crystal	space group	system	functional	remark	result	lab value
reaction 1/3 [CuI]3(g) + 1/4 SiH4(g) → Cu(s) + 1/4 SiI4(g) + 1/2 H2(g)	-	-	rev-vdW-DF2	this method missed its lab check, putting depositions too far uphill	electronic reaction energy -0.56 eV; reaction free energy with each gas at 1 bar (200 °C) -0.55 eV; reaction free energy with each gas at 1 bar (300 °C) -0.55 eV; reaction free energy with each gas at 1 bar (400 °C) -0.55 eV	-
trigonal Pt2Al3	P-3m1	freestanding 1.04 nm thick membrane with (0001) surface orientation, made, 10 atomic layers, both faces Al-terminated and cut 0.97 Å above the next Pt layer, 300 K, current along [11-20]	r2SCAN meta-GGA	not checked against measurements	ballistic conductance per width 6.24 G₀/nm; ballistic conductance per cross-sectional area 0.466 ×10¹⁵ S/m²; ratio to the bulk's ballistic conductance per area 0.963; ratio to the bulk's conductivity (at the same constant relaxation time) 0.934	-
wurtzite GaN	P63mc	interstitial Mo, charge +3, spin 3/2, about Cs symmetry, nucleus: Ga with 4 N at 1.81 to 2.07 Å and 1 Mo at 2.44 Å, 2.44 Å from the atom with the most spin, mean of 2 alike	r²SCAN on HSE06 geometries	the isotropic part lacks core polarization; in a test radical the isotropic part was over 25% off the all-electron value	isotropic ⁶⁹Ga hyperfine coupling a -31.4 MHz; axial ⁶⁹Ga hyperfine coupling b (A∥ = a + 2b) 2.75 MHz	-
antipolar Pbca phase of HfO2 with uncompensated oxygen vacancies at 3.12% of the oxygen sites	-	clamped to the polar phase's (001) plane at -2% biaxial strain, in its own lowest orientation, Hf32O62 cell	r²SCAN+rVV10	not checked against measurements	energy relative to the polar Pca21 film -45.9 meV per formula unit	-
F on O's site in a stack of monoclinic HfO2(010) between TiN(001) electrodes with 3.7 more O per nm²	-	7.4 Å from the electrode's outer plane at interface 1, in the monoclinic HfO2, at a site bonded to 3 Hf, 9.4×10¹³ per cm²	HSE06 hybrid DFT	one site in one model	number of Bader electrons that the electrode gains from the defect 0.61; length of the F atom's shortest bond, to Hf 2.130 Å; Bader charge of the F atom -0.82 e	-
o-hafnium dioxide	Pca2_1	Si_Hf-Sr_Hf pair, in its lowest form at each charge	DD-r²SCAN	not checked against measurements	lowest principal value of the elastic dipole (positive if it expands the crystal) (charge -2, Fermi level at the valence band top) -0.4 eV; middle principal value of the elastic dipole (positive if it expands the crystal) (charge -2, Fermi level at the valence band top) 20.1 eV; highest principal value of the elastic dipole (positive if it expands the crystal) (charge -2, Fermi level at the valence band top) 27.2 eV	-
polar orthorhombic Hf0.75Zr0.25O2 (space group 29) with cation-site Sr at 3.12% and compensating O vacancies on 1.56% of the O sublattice	-	stress-free, one quasi-random Hf23Zr8SrO63 cell, uniform polarization reversal with the polar and spacer layers swapping roles	GGA-PBEsol	not checked against measurements	energy of the reversed state relative to the start, with the dopants left in place 20.8 meV per formula unit; spontaneous polarization (half the charge switched along c) 49.4 μC/cm²	-
insertion reaction BBr3 + GeH2 → BBr2GeH2Br in the gas phase	-	-	PW6B95-D3(BJ)//ωB97X-D3(BJ)	-	reaction enthalpy at 298 K -166.7 kJ/mol	-
reaction Hf(NH2)(Cp)* → HfCp(NH)* + H* on Hf/N-terminated HfN(100)	-	-	optB88-vdW//rev-vdW-DF2	the same calculation in rev-vdW-DF2 missed its lab check; the barrier may be too low, as DFT didn't follow the whole path	activation barrier from the adsorbed reactant 0.75 eV	-
4H-carborundum	P6_3mc	Mg_Si-V_C pair, 4H polytype, charge 0, Cs symmetry	PBEsol at r²SCAN's lattice	-	mean distance from Mg to 3 C neighbours (for the defect's Mg) 2.090 Å	-
amorphous In-Ga oxide (In:Ga = 2:1)	-	Ga atom (bonded to 4 O at 1.81 to 1.87 Å), defect-free, quenched sample 6	LAK on r²SCAN geometries	such values missed their lab check; a learned potential made the glass	quadrupole coupling C_Q of ⁷¹Ga 15.1 MHz	-
amorphous-phase GeSe2	-	reaction Se-Se + H2S → Se-SH + H-Se of one molecule with one Se-Se bond, at one 2.36 Å bond picked as typical, with the attacked Se bonded to 1 Se and 1 Ge, and the leaving Se to 1 Ge and 1 Se at an angle of 98° to the bond	PBE0-D3(BJ) on r²SCAN+rVV10 geometries	the same calculation in r2SCAN+rVV10 missed its lab check on reaction energies; a learned potential made the glass	reaction energy (from the free gas and the empty glass, negative if favourable) 0.21 eV	-
α-quartz GeO2	P3121	N on O's site next to Y on Ge's site, charge +1, spin 1/2, about C1 symmetry, nucleus: Ge with 4 O at 1.70 to 1.84 Å, 2.73 Å from the atom with the most spin	r²SCAN on HSE06 geometries	a lower, rearranged state exists; the isotropic part lacks core polarization	isotropic ⁷³Ge hyperfine coupling a 6.91 MHz; axial ⁷³Ge hyperfine coupling b (A∥ = a + 2b) -0.28 MHz	-
B3-type Al0.67Sc0.33N with cation-site occupancies of 4.17% Ca and 4.17% Ti	-	stress-free, one quasi-random Al28Sc16Ti2Ca2N48 cell	r²SCAN+rVV10	not checked against measurements	lattice constant a 4.574 Å	-
(101) surface of α-cristobalite SiO2 with 4.9 Q³ silanols/nm²	-	gain peak (mostly the O-H stretch of OH bonded to Si) in the infrared difference spectrum (after less before, reacting groups only, field normal to the surface, 20 cm-1 line width) of the step O-HfI3* + H2S → O-HfI2(SH)* + HI (earlier: HfI4 binds at O-H and loses I as HI), 1.6 nm² cell	r²SCAN+rVV10	such values missed their lab check in r2SCAN+rVV10; the product may have lower forms	harmonic wavenumber 3803 cm-1	-
tetragonal Ti2CN	I4_1/amd	diffusion of titanium-site tin via titanium vacancies, an ordered alloy	RPBE on r²SCAN geometries	the same calculation in r2SCAN missed its lab check; diffusion in real samples may be far faster	activation energy of diffusion with equilibrium vacancies (against bulk Ti) 8.95 eV	-
zircon (ZrSiO4)	-	H_i center, net spin 0 μB at charge +1 and 1 μB at charge 0	HISS	one charge is never the lowest (negative U); from an extrapolated curve; such barriers missed their lab check, and real ones can be far lower	classical capture barrier from the configuration-coordinate curves (electron capture at charge +1) 0.00 eV	-
β-Si3N4(0001) with 6.0 NH2 and 6.0 NH per nm²	-	surface N atom (bonded to 3 H and Si; donating an H bond to N, donating 2 H bonds to O; level with the adsorbate-free surface's top heavy atom) beside reacted trifluoroacetylacetone (enol) (split into C5H4F3O2 (with no bond to the surface) and H (on N)), coverage 0.67 per nm²	PBEsol ΔSCF on r²SCAN+rVV10 geometries	its lab check passed, but had no case like this; other products may be lower	core-level N 1s binding energy (from the vacuum level of the adsorbate-free surface, calibrated to one measured line) 403.89 eV; core-level N 1s binding-energy shift (relative to the substrate's own line) 3.34 eV	-
cubic nickel(354) surface	Fm-3m	unreconstructed, vicinal to (111)	RPBE on rescaled PBEsol geometries	not checked against measurements	work function 4.6 eV	Ni (Fm-3m): work function = 5.35 eV
hexagonal Ta5N6	P6_3/mcm	F bound to the Ta vacancy, the lowest of the inequivalent Ta sites, F next to 2 Ta and 4 N	RPBE on rescaled r²SCAN geometries	not checked against measurements; the real crystal is probably full of vacancies, unlike this ideal one; includes the vacancy's move to another kind of site; a site further from the vacancy may bind it more	binding energy of interstitial F to the vacancy (positive if they attract, without zero-point energy) 0.25 eV; binding energy of interstitial F to the vacancy (positive if they attract, with zero-point energy from r2SCAN) 0.24 eV	-
C_O with added H near the a-Al2O3/a-InGaZnO4 interface	-	0.1 Å into the amorphous InGaZnO4 from interface 2	HISS	one site in one model; a metastable level in HSE06; the glass itself may hold the carrier; the passivant doesn't stay bonded at the defect; its depth differs with its charge; the same calculation in HSE06 missed its lab check	transition level above valence band of amorphous InGaZnO4 (+1/0) 3.51 eV	-
TMGa on the bare GaP(110) surface	-	coverage 0.80 per nm², intact	r²SCAN+rVV10	at best metastable, as a reacted form is lower in r2SCAN+rVV10	net Bader charge on the adsorbate -0.07 e; vacuum level shift on adsorption -0.09 eV	-
zinc telluride	-	Cl_Te center, charge +1, C3v symmetry, atom: the defect's Cl, with 3 Zn as neighbours	PBEsol at r²SCAN's lattice	-	single-atom (Einstein) wavenumber (stiffest axis, with all other atoms held, 64-site cell, one k-point) 130 cm-1	-
InGaZnO4 with an amorphous structure	-	O atom (bonded to 1 In, 1 Ga and 1 Zn; 3.81 Å from the defect) at an O vacancy with one H 2.7 Å away (charge -1; as H on metal; the missing O was bonded to 1 In and 3 Zn; the metals nearest to the vacant site are In at 1.4 Å, Zn at 2.2 Å, Zn at 2.4 Å, Zn at 3.0 Å and In at 3.2 Å)	r2SCAN meta-GGA	not checked against measurements; a learned potential made the glass; metals trap two of the electrons, and in HSE06 such forms are almost never as stable as charge +1; includes a lasting rearrangement of the glass; without the cell's charged background, about 0.2 eV higher per unit of positive charge; with the core hole its sign may differ	initial-state O 1s binding-energy shift (relative to its element's mean in the defect-free film) -0.29 eV; initial-state O 1s binding-energy shift (relative to the same atom without the defect) -0.35 eV	-
cubic elemental silver	Fm-3m	iridium diffusion by exchange with a vacancy, on Ag's site, paired with a vacancy of Ag	PBEsol on r²SCAN geometries	not checked against measurements	migration barrier (in all three dimensions) 1.53 eV; top of the highest hop in which the guest moves (above the lowest guest-vacancy pair) 1.53 eV; solute-vacancy binding energy (positive if they attract) 0.03 eV	-
c-boron monoarsenide	-	Sc_B center, charge 0, atom: B with 4 As at 2.04 to 2.11 Å and 1 Sc at 2.67 Å, 2.7 Å from the defect	HSE06 ΔSCF on r²SCAN geometries	such values missed their lab check, which had only other elements; one k-point can split like atoms by about 0.3 eV	core-level B 1s binding-energy shift (relative to the perfect crystal) 0.24 eV	-
interstitial H near the interface of nitrided SiO2 on Si(110)	-	5.1 Å into the amorphous SiO2 from interface 2, bonded to 1 O at charge +1, bonded to 1 Si at charge -1	HSE06 hybrid DFT	one site in one model; its depth differs with its charge; this method missed its lab check	effective correlation energy U (charge 0) -1.90 eV	-
corundum (aluminium oxide)	-	Te_O center, net spin 1 μB at charge +3 and 0 μB at charge +2, in a metastable form at charge +2	HISS	one charge is never the lowest (negative U); this method missed its lab check	transition level above valence band (+3/+2) 4.20 eV; transition level below conduction band (+3/+2) 5.25 eV	-
the gas-phase oxidative addition Rh(C2H4)(acac) + N2H4 → Rh(C2H4)(acac)(NH2)2	-	acac: acetylacetonate	transition-state theory with Eckart tunneling on ωB97M-V//ωB97X-D3(BJ)	this method missed its lab check on rates; spin-contaminated; may be far slower at low pressure	log10 of the rate constant in cm³ molecule⁻¹ s⁻¹ (100 °C, high-pressure limit) -22.2; log10 of the rate constant in cm³ molecule⁻¹ s⁻¹ (200 °C, high-pressure limit) -20.7; log10 of the rate constant in cm³ molecule⁻¹ s⁻¹ (300 °C, high-pressure limit) -19.5; log10 of the rate constant in cm³ molecule⁻¹ s⁻¹ (400 °C, high-pressure limit) -18.7	-
H_i in a-In-Ga-Zn-O (In:Ga:Zn = 2:1:1)	-	-	DD-PBE0	a learned potential made the glass; the activation energy is too high, to judge by measurements	standard deviation over samples of the long-range migration barrier from the deepest site (charge +1) 0.18 eV	-
gaseous Mo(CO)2(PF3)	-	name: dicarbonyl(trifluorophosphine)molybdenum	binary-encounter-Bethe (BEB) theory on G0W0 levels//ωB97X-D3(BJ)	not checked against measurements	total electron-impact ionization cross section at 10 eV 0.792 Å²; total electron-impact ionization cross section at 12 eV 1.72 Å²; total electron-impact ionization cross section at 15 eV 3.05 Å²; total electron-impact ionization cross section at 20 eV 6.40 Å²; total electron-impact ionization cross section at 30 eV 11.8 Å²; total electron-impact ionization cross section at 50 eV 16.7 Å²	-
cadmium(II) telluride	-	Sn_Cd center, charge 0, atom: Cd with 4 Te at 2.83 to 2.84 Å, 4.7 Å from the defect	PBEsol ΔSCF on r²SCAN geometries	such values missed their lab check, which had only other elements	core-level Cd 3d binding-energy shift (relative to the perfect crystal) 0.01 eV	-